{"compound": "adsorbate-free Mo(110)", "system": "surface Mo atom (bonded to H and 10 Mo, and to 2 C of the adsorbate; 0.1 Å above the adsorbate-free surface's top heavy atom) beside reacted EtI (split into C2H5 (on Mo) and I (on Mo)), adsorbed at a surface density of 0.89 × 10¹⁴ per cm²", "method": "r2SCAN on r2SCAN+rVV10 geometries", "remark": "other products may be lower", "Bader charge on Mo in the ground state [e]": 0.21, "Q_Bader of Mo (final state, incl. core-hole charge) [e]": -0.22}